Calculated properties

ligand redistribution RhCl3(g) + In(CH3)3(g) → Rh(CH3)Cl2(g) + In(CH3)2Cl(g) by ωB97X-D3(BJ) => r_Rh–C (new bond in product 1) 2.01 Å, Rh–C Mayer bond order in the first product (new bond) 1.04, first product's Hirshfeld charge on rhodium 0.47 e, length of the newly formed In–Cl bond in the second product 2.36 Å, Mayer's bond order for the new indium-chlorine bond in the second-listed product 0.92, Hirshfeld charge on In in the second product 0.62 e
gas-phase protolysis of the Rh–Cp bond in Rh(CH2CHCHCH2)Cp by HCl, giving Rh(CH2CHCHCH2)Cl + CpH by ωB97X-D3(BJ) => internuclear separation of the reacting Rh–C bond in the first reactant 2.20 Å, Rh-C Mayer BO (reacting bond, reactant 1) 1.89, Rh partial charge in the first reactant (Hirshfeld scheme) 0.34 e, length of the reacting H–Cl bond in the second reactant 1.28 Å, MBO of the reacting H–Cl bond in reactant 2 0.99